Compound; Space group; System; Method; Remark; Result
loss of one I atom from adsorbed SiH2I2 to the surface, forming SiH2I* and I*, on Si-terminated TaSi2(10-12); -; -; rev-vdW-DF2; "not checked against measurements; the surface itself rearranges"; reaction energy E_rxn, non-interacting separate adsorbates -0.92 eV
isolated neutral Xe–Bi atom pair; -; lowest electronic state found; scalar-relativistic r2SCAN; -; "highest occupied molecular orbital (HOMO) energy at r = 0.9 Å -2.74 eV; highest occupied molecular orbital (HOMO) energy at r = 1 Å -2.47 eV; highest occupied molecular orbital (HOMO) energy at r = 1.1 Å -2.78 eV; highest occupied molecular orbital (HOMO) energy at r = 1.2 Å -3.02 eV; highest occupied molecular orbital (HOMO) energy at r = 1.3 Å -3.19 eV; highest occupied molecular orbital (HOMO) energy at r = 1.4 Å -3.30 eV"
180° domain boundary on (31-40) in wurtzite CuI; -; an IDB* with a kink every 3½ cells, whose step moves those kinks, at +3% biaxial strain across the polar axis; PBEsol; not checked against measurements; "σDW 44.5 mJ/m²; energy barrier for domain-wall motion by one step, per unit area 30.1 mJ/m²; polarisation change across the domain wall 50.2 μC/cm2"
amorphous Al2O3 with 7.2 OH per nm², carrying the product of Mo(cht)(CO)3 → Mo(cht)(CO)2* + CO; -; reaction Mo(cht)(CO)2* + H2 → Mo(cht)(CO)(H2)* + CO, 1.11 nm² cell; optB88-vdW//r2SCAN+rVV10; "not checked against measurements; one patch of a glass that a learned potential made; the ligand could probably leave far faster unaided; the slab has a lower form"; "transition-state energy relative to the adsorbed state 1.87 eV; ΔETS (vs. separated reactants) 1.70 eV"
methylated amorphous SiO2 (a model of SiOCH), with 2.8 Si-CH3 and 1.4 OH per nm², carrying the product of O-H* + Ru(dmbd)(CO)3 → O-Ru(CO)3(dmbd·H)*; -; H2 adsorbed, 1.45 nm² cell; r2SCAN+rVV10; "one patch of a glass that a learned potential made; the slab may have a lower form"; "shortest distance from the molecule's H to the surface's O 2.68 Å; net Bader charge on the adsorbed molecule 0.00 e"
missing O atom near the interface of amorphous HfO2 with amorphous InGa3Zn2O8; -; 0.9 Å into the amorphous HfO2 from interface 2, total charge +1, reaction: H in the O vacancy → the vacancy + H on a nearby anion; HSE06 + transition-state theory with a kT/h prefactor; "one path at one site in one model; not checked against measurements"; "order of magnitude, log10(k/s⁻¹), of the forward rate with zero-point vibrational energy correction at 125 °C -7.0; order of magnitude, log10(k/s⁻¹), of the forward rate with zero-point vibrational energy correction at 400 °C 1.4"
Pt substituting for one W atom at a depth of 4.4 Å in W(110); -; -; r2SCAN+rVV10 on rescaled rev-vdW-DF2 geometries; the same calculation in rev-vdW-DF2 missed its lab check on pure metals; substitutional energy of Pt at the W site (μ_Pt and μ_W from the pure solids) 0.96 eV
O vacancy with added N near the amorphous Al2O3/amorphous SiO2 interface; -; 0.6 Å into the amorphous Al2O3 from interface 1; HISS; "one site in one model; a lower structure may be missing; not checked against measurements"; "reaction energy of passivation with N2 as the atomic reservoir, EF at midgap of amorphous Al2O3 (negative if exothermic) 0.12 eV; E_reaction (passivation by NH3, −3/2 H2) at EF = E_midgap of a-Al2O3, negative for exothermic 1.35 eV"
HfO2; No. 29; point defect Sr_Hf, with the pure elements as reservoirs; rev-vdW-DF2 with HSE06 band edges; not checked against measurements; "defect formation energy with EF halfway between the VBM and CBM 3.62 eV; preferred defect charge q with the electron chemical potential at mid-gap -2 e"
an isolated pair of neutral Al and K atoms; -; lowest electronic state found, head-on collision, by centre-of-mass energy; scalar-relativistic ωB97M-V; not checked against measurements; "distance of closest approach at 1000 eV 0.4237 Å; distance of closest approach at 3000 eV 0.2594 Å"
loss of one H atom from adsorbed CH3NH2 to the surface, forming CH3NH* and H*, on Al-terminated Al3Ta(110); -; -; harmonic transition-state theory on rev-vdW-DF2; this method missed its lab check on barriers; "log10(kf/s⁻¹) at 200 °C 3.0; log10(kf/s⁻¹) at 300 °C 4.8; log10(kf/s⁻¹) at 400 °C 6.1; log10 of the reactive sticking coefficient at 300 °C -2.8"
aniline adsorbed on bare β-Si3N4(0001); -; coverage 0.67 per nm², intact; ωB97M-V//r2SCAN+rVV10; "not checked against measurements; the surface is metastable, as it has a lower form"; adsorption energy, defined as E(adsorbate/surface) − E(surface) − E(free adsorbate) -4.51 eV
amorphous InGaZnO4; -; "Zn atom (bonded to 4 O; 3.11 Å from the defect) at an O vacancy holding one H (charge +1; as H on metal; the missing O was bonded to 1 In, 1 Ga and 2 Zn; nearest metals Zn at 2.1 Å, Ga at 2.1 Å, In at 2.1 Å, Zn at 2.3 Å and Zn at 3.3 Å)"; LAK on r2SCAN geometries; "such values missed their lab check; a learned potential made the glass"; electric quadrupole interaction constant C_Q(⁶⁷Zn) -14.4 MHz
monoclinic (P21/c) Hf0.5Zr0.5O2 with Zn on 3.12% of the cation sites and compensating vacancies on 1.56% of the O sites; -; stress-free, one quasi-random Zr16Hf15ZnO63 cell; r2SCAN+rVV10; not checked against measurements; "pseudocubic lattice parameter, shortest axis 5.116 Å; intermediate pseudocubic lattice parameter 5.195 Å; largest of the three pseudocubic cell lengths 5.284 Å"
c-Si; -; point defect Ru_i, charge +1, spin 1/2, about D2d symmetry, nucleus: Si with 4 Si at 2.33 to 2.36 Å, 4.8 Å from the atom with the most spin, mean of 4 alike; HSE06; the isotropic part lacks core polarization; "²⁹Si isotropic hyperfine coupling constant 4.35 MHz; anisotropic part b of the silicon-29 hyperfine interaction (where A∥ = a + 2b) 0.18 MHz"
reaction star-C4* → CCC* + C* on Al/Ni-terminated NiAl(110); -; star-C4: three bare carbon atoms around a fourth; rev-vdW-DF2; -; "carbon–carbon distance in the transition structure (bond being broken) 2.05 Å; modulus of the imaginary harmonic frequency of the transition structure on a rigid slab 552 cm^-1; net QTAIM charge on the adsorbate in the transition state -3.58 e; ZPE correction to Ea,fwd -0.05 eV"
a-InGaZnO (In:Ga:Zn = 1:2:1); -; "O atom (bonded to 2 In and 2 Zn; 3.38 Å from the defect) at an O vacancy (charge +2; the missing O was bonded to 2 In and 1 Ga; nearest metals Ga at 2.0 Å, In at 2.0 Å, In at 2.9 Å, In at 3.4 Å and Ga at 3.5 Å)"; HSE06 on r2SCAN geometries; "such values missed their lab check; a learned potential made the glass; includes a lasting rearrangement of the glass"; nuclear quadrupole coupling constant C_Q of ¹⁷O -2.67 MHz
SiCl2 adspecies on the Si termination of Mo5Si3(110); -; -; rev-vdW-DF2; -; "minimum bond length from adsorbed-species silicon to surface molybdenum 2.50 Å; intra-adsorbate Cl–Si bond length 2.10 Å"
dissociation of adsorbed CH3CCH into adsorbed CH2CCH and H on Mo(111); -; -; harmonic transition-state theory on optB88-vdW//rev-vdW-DF2; the same calculation in rev-vdW-DF2 missed its lab check on barriers; "log10(kf/s⁻¹) at 200 °C 8.4; log10(kf/s⁻¹) at 300 °C 9.1; log10(kf/s⁻¹) at 400 °C 9.6; log10 kb (s⁻¹ per site, unit coverages) at 300 °C 4.9; log10 of the reactive sticking coefficient at 300 °C 0.0"
bare TiN(100); -; "reaction [C5HF6O2]* + MoO2Cl2 → Cl* + [C5HF6O2]MoO2Cl* at a full inhibitor layer of hexafluoroacetylacetone (enol) (bound by Hhfac → C5HO2F6* + ½ H2; 2.8 per nm²), 1.78 nm² cell"; r2SCAN+rVV10; its electronic state is in doubt; "Bader partial charge on the reacting Ti atom in the transition-state structure 1.97 e; Bader partial charge on the reacting O atom in the transition-state structure -1.20 e; Bader partial charge on the reacting Mo atom in the transition-state structure 2.47 e; Bader partial charge on the reacting Cl atom in the transition-state structure -0.62 e"
*CHNC(CH3)NC + *O → *CNC(CH3)NC + *OH on Ru(0001); -; -; rev-vdW-DF2; not checked against measurements; reaction energy E_rxn, non-interacting separate adsorbates 0.48 eV
Al in place of one Rh atom 3.7 Å below the Rh(100) surface; -; -; rev-vdW-DF2; -; "Δz of Al from the topmost clean-surface atoms (positive outward) -3.75 Å; Al displacement from the ideal lattice site 0.02 Å; shortest Al–Rh distance 2.68 Å; q_Bader(Al) 1.91 e; maximum displacement of the host atoms 0.02 Å"
amorphous Ga2O3; -; "O atom (neighbours Ga at 1.89 Å (which has 5 O), Ga at 1.89 Å (3 O), Ga at 1.92 Å (6 O); 2.79 Å from the defect) at interstitial H (charge -1; as H on metal; nearest metals Ga at 1.6 Å, Ga at 2.4 Å, Ga at 2.6 Å, Ga at 2.9 Å and Ga at 2.9 Å)"; HSE06 on r2SCAN geometries; "such values missed their lab check; a learned potential made the glass; the structure isn't a minimum in HSE06; usually not the lowest form at this charge"; "nuclear quadrupole coupling constant C_Q of ¹⁷O 5.72 MHz; asymmetry parameter η of the electric field gradient tensor 0.49"
freestanding ZrO2 membrane with (011) faces and 8 cation layers, derived from the monoclinic P21/c polymorph; -; with 3 H2O taken up on each face per 38 Å² cell; r2SCAN on r2SCAN+rVV10 geometries; not checked against measurements; energy measured from the monoclinic (P21/c) bulk and a reservoir of free H2O at 0 K -69.5 meV per cation
gaseous COI2⁻; -; doublet, anion of: diiodooxocarbon; ωB97X-D3(BJ); -; E_ZPE 0.185 eV
the reaction SiF* + H* → HF* + Si* on Mo/Si-terminated tetragonal MoSi2(110); -; -; r2SCAN+rVV10//rev-vdW-DF2; "the same calculation in rev-vdW-DF2 missed its lab check; a lower path, on which other bonds change too, may exist"; energy barrier measured from the isolated adsorbed reactants 2.24 eV
CH2CHCH(ads) → CHCHCH(ads) + H(ads) on RhAl(110) with mixed Al/Rh termination; -; -; harmonic transition-state theory on optB88-vdW//rev-vdW-DF2; the same calculation in rev-vdW-DF2 missed its lab check on barriers; "log10(kf/s⁻¹) at 200 °C 8.0; log10(kf/s⁻¹) at 300 °C 8.8; log10(kf/s⁻¹) at 400 °C 9.5; log10 kb (s⁻¹ per site, unit coverages) at 300 °C 8.9"
substitutional F at the O site in a-InGaZnO with In:Ga:Zn = 1:4:1; -; at an O site originally bonded to Ga at 1.83 Å, Ga at 1.87 Å, Ga at 1.97 Å; HSE06; "a learned potential made the glass; not checked against measurements; one site in one model; the ion has left its site, so it's more like an interstitial near a neutral vacancy"; (+/-) level's depth below the conduction band minimum -0.41 eV
gas-phase reaction ZnH(NHtBu) → Zn + tBuNH2; -; -; transition-state theory on PBE0-D3(BJ); not checked against measurements; "log10 of the first-order rate coefficient at the high-pressure limit, in s⁻¹, at 200 °C -14.5; log10 of the first-order rate coefficient at the high-pressure limit, in s⁻¹, at 300 °C -9.6; log10 of the first-order rate coefficient at the high-pressure limit, in s⁻¹, at 400 °C -6.2"
ZrN; Fm-3m; Ta on Zr's site; optB86b-vdW on r2SCAN geometries; not checked against measurements; heat of solution of tantalum (references: bulk Ta and bulk Zr) 1.76 eV
bixbyite In2O3; No. 206; point defect Li_In, on the In site with 6 O neighbours at a mean 2.19 Å, net spin 1 μB at charge -1 and 0 μB at charge -2; HSE06; "one charge is never the lowest (negative U); the carrier changes its orbital on the way; the host also self-traps holes; such barriers missed their lab check, and real ones can be far lower"; Marcus barrier height for hole trapping at the defect with charge -2 0.03 eV
wurtzite ZnO doped with Y (8.33% of cation sites), charge-compensated by cation vacancies (4.17% of cation sites); -; stress-free, one quasi-random Zn42Y4O48 cell, single domain; LDA; "the same calculation in r2SCAN+rVV10 missed its lab check; functionals disagree widely"; clamped-film piezoelectric coefficient d33,f along c 5.80 pm/V